1. FeTeO$_3$F in P2$_1$/c, monoclinic: HSE06 theoretical direct gap E$_g$^dir 3.71 eV, theoretical band gap with SOC 3.61 eV
2. AuLi$_3$O$_2$ in P4$_2$/mnm, tetragonal: HSE06 theoretical direct gap E$_g$^dir 3.78 eV, theoretical band gap with SOC 3.57 eV, theoretical direct gap E$_g$,dir with spin-orbit coupling included 3.57 eV
3. PbTlRbF$_4$ in I4mm, tetragonal: HSE06 theoretical direct gap E$_g$^dir 4.46 eV, theoretical band gap with SOC 4.20 eV, theoretical direct gap E$_g$,dir with spin-orbit coupling included 4.24 eV
4. K$_3$At$_2$Cl in P$\bar{3}$m1, trigonal: r2SCAN+rVV10 theoretical direct gap E$_g$^dir 3.56 eV, theoretical band gap with SOC 2.71 eV, theoretical direct gap E$_g$,dir with spin-orbit coupling included 2.71 eV
5. Co$_4$MgO$_8$ in C2/m, monoclinic: r2SCAN+U theoretical direct gap E$_g$^dir 1.66 eV
6. C$_4$H$_4$N$_6$ in Fdd2, orthorhombic: HSE06 theoretical direct gap E$_g$^dir 5.63 eV, theoretical band gap with SOC 5.63 eV
7. NpCsF$_6$ in R$\bar{3}$, rhombohedral: HSE06 theoretical direct gap E$_g$^dir 3.50 eV
8. PtBi$_{12}$Cl$_{12}$ in P1, triclinic: r2SCAN+rVV10 theoretical direct gap E$_g$^dir 1.03 eV, theoretical band gap with SOC 0.82 eV
9. ZrTlFr$_2$OF$_5$ in I4mm, tetragonal: HSE06 theoretical direct gap E$_g$^dir 5.63 eV, theoretical band gap with SOC 5.05 eV, theoretical direct gap E$_g$,dir with spin-orbit coupling included 5.26 eV
10. AlZnCsAs$_2$ in Cmme, orthorhombic: HSE06 theoretical direct gap E$_g$^dir 1.59 eV, theoretical band gap with SOC 1.48 eV
11. AcScO2Se in P4mm: HSE06 theoretical direct gap E$_g$^dir 4.42 eV, theoretical band gap with SOC 3.47 eV, theoretical direct gap E$_g$,dir with spin-orbit coupling included 4.20 eV
12. UCu$_2$NaBr$_8$ in P$\bar{1}$, triclinic: HSE06 theoretical direct gap E$_g$^dir 1.42 eV